Computed values

[r2SCAN+rVV10//rev-vdW-DF2] elementary step *SiH2F → *SiHF + *H on tetragonal-phase MoSi2(110) with mixed Mo/Si termination (remark: the same calculation in rev-vdW-DF2 missed its lab check): activation barrier from the adsorbed reactant = 0.33 eV